First-principles data

substitutional Mg at a site 4.5 Å below the Ti(0001) surface was studied in r2SCAN+rVV10 on rescaled rev-vdW-DF2 geometries (remark: the same calculation in rev-vdW-DF2 missed its lab check on pure metals; magnetic, but relaxed without spin), where its formation energy of substitutional Mg on the Ti site (referenced to the elemental solids) equals 0.46 eV.

an extra Ru atom in amorphous HfSiO4 (charge +2, mean over cells' lowest sites) was studied in r²SCAN (remark: a learned potential made the glass), where its Bader partial charge of ruthenium equals 1.24 e and its net spin magnetization equals 2.7 μ_B.

An O atom (bonded to 3 In and 1 Zn; 2.84 Å from the defect) at interstitial H (charge +1; as a hydroxyl; nearest metals Zn at 2.4 Å, In at 2.6 Å, Ga at 2.6 Å, In at 2.7 Å and In at 2.8 Å) in a-InGaZnO (In:Ga:Zn = 10:1:1) was studied in HSE06 on r2SCAN geometries (remark: such values missed their lab check; a learned potential made the glass), where its nuclear quadrupole coupling constant C_Q of ¹⁷O equals -1.33 MHz.

a free-standing α-Ga2O3(01-12) thin film (corundum, R-3c, 8 cation layers) (indexing cell 5.0 Å × 5.0 Å × 13.4 Å, H2O uptake of 1 per 27 Å² per side) was studied in r2SCAN+rVV10 (remark: this method missed its lab check), where its γ_surf (mean of both faces, relative to the crystal and free H2O at 0 K) equals 0.84 J/m2 and its mean H2O uptake energy per molecule, relative to the adsorbate-free film (negative if downhill) equals -1.568 eV.

Within r²SCAN, TiN in #225 (under [110] uniaxial compressive stress) (remark: not checked against measurements; in r2SCAN an instability sets in before the peak) is found to have an ideal strength in compression (first peak of true stress vs. strain) of 139.8 GPa, an engineering compression strain ε_peak corresponding to the peak stress of 25.1 % and a σ_ideal/E of 0.289.

Within r2SCAN+rVV10, the band of the C-C stretch of CH3 bonded to C (one mode per cell) at the reacting site after the step Hf(NEtMe)4 → Hf(NEtMe)3* + NEtMe* on clean p(2×2)-reconstructed Si(100) surface with asymmetric dimers (A_cell = 1.2 nm²) (remark: the product may have lower forms) is found to have a vibrational frequency in the harmonic approximation of 1048 cm⁻¹.

An O atom (bonded to 2 In, 1 Ga and 1 Zn at 1.93 to 2.27 Å) in a-InGaZnO (In:Ga:Zn = 1:2:1) (sample 2, generated by quenching, no defect introduced) was studied in LAK on r2SCAN geometries (remark: such values missed their lab check; a learned potential made the glass), where its nuclear quadrupole coupling constant C_Q of ¹⁷O equals -1.85 MHz.

The reaction O-H* + MoO2Cl2 → O-MoO2Cl* + HCl at a full inhibitor layer of butylphosphonic acid (bound by BuPO3H2 + OH* → PC4H10O3* + H2O; 3.3 per nm²), less one molecule per cell, on amorphous HfO2 with 6.7 OH per 100 Å² of surface (cell footprint 1.19 nm², gas pressure set to 10 Pa) was studied in transition-state theory on HSE06-D3(BJ)//r2SCAN+rVV10 (remark: not checked against measurements; one patch of a glass that a learned potential made; with estimated vibrations), where its log10 of the net rate per site in s⁻¹ at 250 °C, ignoring competing reactions equals 2.3, its log10 of the net rate per site in s⁻¹ at 400 °C, ignoring competing reactions equals 1.6 and its log10 of the net rate per site in s⁻¹ at 550 °C, ignoring competing reactions equals 1.1.

Within PBEsol on r2SCAN geometries, Co on Rh's site at the coherent twin boundary on (111) in Rh in Fm-3m (remark: not checked against measurements) is found to have an E_seg at the site nearest the fault plane, negative for binding of -0.061 eV and a minimum segregation energy among sites near the fault, negative if attractive of -0.034 eV.

Within LC-ωPBE-D3(BJ)/SMD//B3LYP-D4, the H3PO4-promoted aqueous-phase hydrolysis of the Si-O linkage in the Si(OH)2F-OSiH3 cluster representing SiO2 (associative attack at 1 molar etchant, with 3 more water molecules included explicitly) (remark: this method missed its lab check) is found to have a ΔG_TS4 relative to the sum of the isolated reactants (Si-O scission, T = 25 °C) of 51.8 kJ/mol and a free energy of the product complex with respect to the isolated reactants at 25 °C of 27.7 kJ/mol.

Randomly distributed W vacancies in W5Si3 in #140 (defect-to-lattice-site ratio 6.2:100, corresponding to 10% of the tungsten positions) was studied in PBEsol, where its RMS atomic displacement from lattice sites equals 0.11 Å and its largest principal strain against the perfect crystal at equal volume (in any cell, uncertain by up to 2 points) equals 0.4 %.

Within rev-vdW-DF2//r2SCAN+rVV10, the reaction Te (adatom) + Si (top layer) → Te (top layer) + Si (adatom) (an adatom's exchange into the top layer) on clean Si(001)-2×1, strained by +1.5% in its plane (2.44 nm² cell) (remark: not checked against measurements; a bare dimer is flat rather than buckled in some state; on this stretched face a flat dimer may be lower) is found to have a reaction energy ΔE of 0.72 eV and a ΔE_rxn, product at the best site found of 0.39 eV.

Within HSE06 on r2SCAN geometries, interstitial sodium at the basal 90° Shockley partial with an silicon core in SiC in #186 (4H polytype, Burgers vector 1/3⟨1-100⟩, line along ⟨11-20⟩, glide plane (0001), core structure: glide set, with the double-period reconstruction, one defect per 12.3 Å of line) (remark: the same calculation in r2SCAN missed its lab check in Si) is found to have a binding energy to the dislocation (positive = attractive) at a Fermi level 0.6 eV above the VBM of 1.88 eV and a binding energy to the dislocation (positive = attractive) at a Fermi level 2.91 eV above the VBM of 1.88 eV.

Within ωB97M-V//ωB97X-D3(BJ), gaseous Mn(CO)4 (name: tetracarbonylmanganese) (remark: far from the other functionals; a ground state's spin is unsure) is found to have an adiabatic ionisation potential (AIP) of 6.46 eV.

Within LAK on r2SCAN geometries, an O atom (bonded to 3 Ga; 2.11 Å from the defect) at interstitial H (charge +1; as a hydroxyl; nearest metals Ga at 2.4 Å, Zn at 2.4 Å, Ga at 2.6 Å, Ga at 3.1 Å and Ga at 3.2 Å) in amorphous Ga-Zn oxide (Ga:Zn = 5:1) (remark: such values missed their lab check; a learned potential made the glass) is found to have a nuclear quadrupole coupling constant C_Q of ¹⁷O of 4.98 MHz.

CFI3 → CI3 + F (gas phase) was studied in B2GP-PLYP-D3(BJ)//ωB97X-D3(BJ) (remark: not checked against measurements), where its bond strength (BDE, 0 K) equals 4.12 eV.

Pca2₁ Hf0.5Zr0.5O2 with 6.25% Gd on cation sites, compensated by vacancies on 1.56% of O sites (film orientation (111), biaxial strain +1%, alloy model: one Hf15Zr15Gd2O63 SQS, domain state: single, tensor axes: 1 = long axis, 3 = P direction from the fluorite reference) was studied in r²SCAN (remark: not checked against measurements), where its effective piezoelectric coefficient d33,f of a clamped film along the film normal equals -1.69 pm/V.

Within r²SCAN, hafnium substituting for silicon next to a vacant oxygen site (Hf_Si–Va_O) in alpha-quartz SiO2 in #154 (μ_tot(q = +1) = 1 μB, μ_tot(q = 0) = 0 μB) (remark: one charge is never the lowest (negative U)) is found to have a mass-weighted atomic displacement between the relaxed +1 and 0 charge states of 2.56 amu^½ Å and a largest atomic displacement between the +1 and 0 charge states of 0.31 Å.

Within r2SCAN+rVV10//rev-vdW-DF2, the reaction HF* → F* + H* on Mo(110) precovered with 7.1 F per nm² (1.12 nm² cell) (remark: not checked against measurements; the layer rearranges into a higher form than its reference, and a lower one may exist; an adsorbed state may be short-lived) is found to have a reaction energy for separately adsorbed reactants and products of -1.28 eV.

the reaction NiCp2(g) + SiH3CH3(g) → NiSi(s) + 11/5 CpH(g) + 7/5 H2(g) was studied in ωB97M-V with measured sublimation enthalpies and rev-vdW-DF2's formation energy of the solid (remark: this method missed its lab check), where its ΔH_298K for the reaction equals -1.02 eV.

polar orthorhombic (Pca21) Hf0.5Zr0.5O2 with Sr on 3.12% of the cation sites and compensating vacancies on 1.56% of the O sites ((001) film at 0% biaxial strain, one quasi-random Zr16Hf15SrO63 cell, single domain, axis 1 the long one and 3 along the polarization as counted from fluorite) was studied in r2SCAN+rVV10 (remark: not checked against measurements), where its stiffness coefficient C44 equals 89 GPa, its stiffness coefficient C55 equals 86 GPa and its stiffness coefficient C66 equals 120 GPa.

Within PBE0-D3(BJ)/SMD//B3LYP-D4 with no outer waters, the aqueous conversion of [TeO2(OH)4]²⁻ (octahedral, singlet) to [TeO4]²⁻ (tetrahedral, singlet) (balanced by liquid water) (remark: not checked against measurements) is found to have a standard Gibbs energy difference (products − reactants) at 25 °C of -17.0 kJ/mol.

a perovskite cell of 8 SrTiO3 units with 4 of its strontium atoms replaced by calcium (one quasi-random cell, (001) film clamped to the lattice of LaNiO3, space group Pm, pseudocubic axes a ≤ b, single domain at 0 K and fixed strain) was studied in LDA (remark: the same calculation in r2SCAN+rVV10 missed its lab check; the perovskite cell's tilts and polarity may come from its cation order; for one orientation of the dopants; the cell is polar, so this may be a frozen ferroelectric's response; omits the quantum motion that keeps real SrTiO3 non-polar), where its ⟨ε_s⟩ equals 73.3, its out-of-plane static κ equals 54.6, its static dielectric constant along a equals 81.0, its static permittivity in the b direction equals 84.3 and its ε_c(0) equals 54.6.

Within r²SCAN, the 13 O atoms (those within 4 Å of the defect) at an O vacancy (charge +2; the missing O was bonded to 1 In, 1 Ga and 2 Zn; nearest metals Zn at 1.9 Å, Ga at 2.1 Å, Zn at 2.5 Å, In at 3.0 Å and Ga at 3.1 Å) in InGaZnO4 in the amorphous state (remark: not checked against measurements; a learned potential made the glass; without the cell's charged background, about 0.2 eV higher per unit of positive charge) is found to have an average defect-induced change in the initial-state O 1s binding energy of the same atoms of 0.29 eV.

Within rev-vdW-DF2 on r2SCAN+rVV10 geometries, one Ni atom on free-standing monolayer 1H-WSe2 with a vacancy of one W and all its six Se neighbours (remark: the same calculation in r2SCAN+rVV10 missed its lab check; the empty opening is metastable) is found to have a maximum binding energy over all sites, relative to the free atom (positive = bound) of 5.04 eV and an energy change from an adatom on the pristine sheet to the most stable site of -2.27 eV.

a free-standing (101) film of 8 cation layers cut from polar orthorhombic (Pca21) Hf0.5Zr0.5O2 (polar axis c, Hf and Zr in alternate planes, at -1.5% biaxial strain, bare, faces named by its polarization as cut) was studied in r2SCAN on r2SCAN+rVV10 geometries (remark: not checked against measurements; the film left that phase as it relaxed, and what it became depends on the search), where its (E_slab − N·E_bulk)/(2A), with E_bulk at the same strain as the slab equals 1.921 J/m2, its total energy minus that of the strain-free bulk P21/c structure equals 614.6 meV per cation and its vacuum-level shift on going from the negatively to the positively polarised face equals 0.19 eV.

The reaction HCl(g) → Cl(surface) + 1/2 H2(g) on β-Si3N4(10-10) with 1.5 × 10¹⁴ Cl atoms/cm² adsorbed on the previously clean surface (A = 1.32 nm² per surface cell) was studied in HSE06//r2SCAN+rVV10 (remark: not checked against measurements; a rebuilt layer, which a real surface needn't reach), where its integral reaction energy at this coverage, averaged from zero coverage equals -2.04 eV.

the reaction CHCHCHCHCHCH* → CHCHCHCHCHC* + H* on Co(0001) was studied in optB88-vdW//rev-vdW-DF2 (remark: the same calculation in rev-vdW-DF2 missed its lab check), where its forward barrier E_a,fwd, referenced to the adsorbed reactant equals 0.49 eV.

the Li + Y system (two neutral atoms in free space) (best candidate found for the electronic ground state) was studied in scalar-relativistic r2SCAN, where its highest occupied molecular orbital energy at a separation of 1.4 Å equals -3.75 eV, its highest occupied molecular orbital energy at a separation of 1.5 Å equals -3.74 eV, its highest occupied molecular orbital energy at a separation of 1.6 Å equals -3.73 eV, its highest occupied molecular orbital energy at a separation of 1.8 Å equals -3.69 eV, its highest occupied molecular orbital energy at a separation of 2 Å equals -3.65 eV and its highest occupied molecular orbital energy at a separation of 2.2 Å equals -3.49 eV.

Within HSE06, the Σ37 (610)[001] symmetric tilt grain boundary in diamond-cubic Ge (remark: from thin grains and few k-points, so it can be tenths of an eV off; may depend on the cell's size) is found to have a calculated energy gap E_g of 0.96 eV, a highest occupied level minus bulk valence band maximum of -0.29 eV and a lowest unoccupied level measured from the bulk CBM of -0.04 eV.

the reaction CoCl2* + SiH3* → CoCl* + SiH3Cl* on Si-terminated CoSi2(111) was studied in harmonic transition-state theory on rev-vdW-DF2 (remark: this method missed its lab check on barriers; only an estimate, as no saddle converged; further bonds break past the saddle), where its base-10 logarithm of the per-site forward rate constant in s⁻¹ at 200 °C and unit coverages equals 6.3, its base-10 logarithm of the per-site forward rate constant in s⁻¹ at 300 °C and unit coverages equals 7.3, its base-10 logarithm of the per-site forward rate constant in s⁻¹ at 400 °C and unit coverages equals 8.0 and its log10 of the site-normalized backward rate constant in s⁻¹ at unit coverages, 300 °C equals 12.6.

a rutile TiO2/GeO2 (110) superlattice (2 and 2 cation planes in turn, stress-free, space group Pmma, the ideal rutile cell's axes a ≤ b) was studied in PBEsol (remark: not checked against measurements), where its lattice constant a equals 4.520 Å, its lattice parameter b equals 4.520 Å, its unit cell parameter c equals 2.907 Å and its formula-unit volume equals 29.69 Å3.